Simulation summary

A substitutional Pb impurity at the In site (Pb_{In}) (site 3 of 3) in ordered In₀.₇₅Ga₀.₂₅P₀.₅As₀.₅ (No. 115) (1/12 substitution) was studied in r²SCAN+rVV10 (remark: doubtful), where its total spin moment per cell equals 0.250 μ_B and its maximum atom-resolved spin moment equals 0.036 μ_B.
Within r²SCAN+rVV10, a substitutional Fe impurity at the Mo site (Fe_{Mo}) in wolframite-type MgMoO₄ (1/4 substitution) is found to have a total spin moment per cell of 2 μ_B and a maximum atom-resolved spin moment of 1.885 μ_B.
A substitutional N impurity at the O site (N_{O}) (site 1 of 2) in Ni₂InTaO₆ (nickel indium tantalum oxide) (No. 146) (1/24 substitution) was studied in DFT (r2SCAN), where its total spin moment per cell equals 1 μ_B and its maximum atom-resolved spin moment equals 1.637 μ_B.
Within DFT (r2SCAN), a neutral vacant F site (Va_{F}) (2-fold site) in CsMgTlF₄ (cesium magnesium thallium fluoride) (No. 107) (35-atom simulation cell) is found to have a total spin moment per cell of 0.999 μ_B and a maximum atom-resolved spin moment of 0.049 μ_B.
Within BEEF-vdW, a neutral vacant K site (Va_{K}) in KTe₃O₆F (No. 148) (44-atom simulation cell) (remark: doubtful: the moment doesn't fit the electron count, so bands are partly filled on this k-mesh) is found to have a total spin moment per cell of 0.530 μ_B and a maximum atom-resolved spin moment of 0.015 μ_B.
Within PBEsol+D3, a neutral vacant Ba site (Va_{Ba}) (10-fold site) in Ba₃InS₄Cl (No. 140) (36-atom simulation cell) (remark: doubtful: the moment doesn't fit the electron count, so bands are partly filled on this k-mesh) is found to have a total spin moment per cell of 1.757 μ_B and a maximum atom-resolved spin moment of 0.142 μ_B.
A neutral vacant Cs site (Va_{Cs}) in vacancy-ordered double perovskite Cs₂TeBr₆ (36-atom simulation cell) was studied in DFT (LDA) (remark: doubtful: the moment doesn't fit the electron count, so bands are partly filled on this k-mesh), where its total spin moment per cell equals 0.760 μ_B and its maximum atom-resolved spin moment equals 0.029 μ_B.
A neutral vacant K site (Va_{K}) in K₂MgSnTe₄ (potassium magnesium tin telluride) (No. 121) (32-atom simulation cell) was studied in DFT (PBEsol) (remark: doubtful), where its total spin moment per cell equals 0.922 μ_B.
Within TASK, Se substituting for Ga in orthorhombic LaGaO3 (Pnma) (1 in 8) is found to have a total spin moment per cell of 1 μ_B and a maximum atom-resolved spin moment of 0.470 μ_B.
Within DFT (r2SCAN), a substitutional W impurity at the In site (W_{In}) in chalcopyrite CuInTe₂ (25% W-doped) is found to have a total spin moment per cell of 1.083 μ_B and a maximum atom-resolved spin moment of 0.822 μ_B.
Within r²SCAN+rVV10, Fe substituting for Cd in chalcopyrite CdSnAs2 (I-42d) (1 in 8) is found to have a total spin moment per cell of 3.999 μ_B and a maximum atom-resolved spin moment of 3.325 μ_B.
Within rVV10, a substitutional Mo impurity at the vanadium site (Mo_{V}) in 1T-VSe₂ (1/9 substitution) is found to have a total spin moment per cell of 0.000 μ_B and a maximum atom-resolved spin moment of 0.000 μ_B.